With DFT (r2SCAN), we obtain for the (Hf_Al–Zr_Al) defect complex in aluminum nitride (lowest-energy structure taken separately for each charge) (remark: not checked against measurements) a relaxation volume of the defect with charge +1, electron chemical potential at the VBM of 18.0 Å3, a relaxation volume in charge state +1 with the Fermi level at the conduction band minimum of 24.8 Å3, a dΔE_f/dε for (001) in-plane biaxial strain (positive in tension), q = +1, ε_F = 0 at the VBM of -302 meV/%, a strain derivative of the defect formation energy for uniaxial stress along [100] (tensile strain positive), charge state +1, E_F at the VBM, minimum over defect orientations of -123 meV/% and a max. dE_f/dε over orientations (uniaxial stress ∥ [100], tensile ε > 0, q = +1, E_F = E_VBM) of -85 meV/%.

Calculations on the (Mg_Si–Na_i) defect complex in quartz (silica) [#154] (lowest-energy structure taken separately for each charge) with HSEsol (remark: not checked against measurements) yield a relaxation volume of the defect with charge -1, electron chemical potential at the VBM of 35.3 Å3, a relaxation volume in charge state -1 with the Fermi level at the conduction band minimum of 18.6 Å3, a dΔE_f/dε for (001) in-plane biaxial strain (positive in tension), q = -1, ε_F = 0 at the VBM of -168 meV/%, a strain derivative of the defect formation energy for uniaxial stress along [100] (tensile strain positive), charge state -1, E_F at the VBM, minimum over defect orientations of -121 meV/% and a max. dE_f/dε over orientations (uniaxial stress ∥ [100], tensile ε > 0, q = -1, E_F = E_VBM) of -42 meV/%.

With hybrid DFT (HSE06), we obtain for the (In_Hf–S_O) defect complex in monoclinic hafnium oxide [#14] (lowest-energy structure taken separately for each charge) (remark: not checked against measurements) a relaxation volume of the defect with charge -1, electron chemical potential at the VBM of 9.1 Å3, a relaxation volume in charge state -1 with the Fermi level at the conduction band minimum of 9.1 Å3, a dΔE_f/dε for (001) in-plane biaxial strain (positive in tension), q = -1, ε_F = 0 at the VBM of -313 meV/% and a slope of defect formation energy vs. tensile strain, uniaxial stress along [100], charge -1, Fermi level at the valence band edge of -73 meV/%.

With DFT (r2SCAN), we obtain for the (Cd_Ga–F_N) defect complex in gallium nitride (lowest-energy structure taken separately for each charge) (remark: not checked against measurements) a relaxation volume of the defect with charge -1, electron chemical potential at the VBM of 11.9 Å3, a relaxation volume in charge state -1 with the Fermi level at the conduction band minimum of 6.2 Å3, a dΔE_f/dε for (001) in-plane biaxial strain (positive in tension), q = -1, ε_F = 0 at the VBM of -89 meV/%, a strain derivative of the defect formation energy for uniaxial stress along [100] (tensile strain positive), charge state -1, E_F at the VBM, minimum over defect orientations of -44 meV/% and a max. dE_f/dε over orientations (uniaxial stress ∥ [100], tensile ε > 0, q = -1, E_F = E_VBM) of -8 meV/%.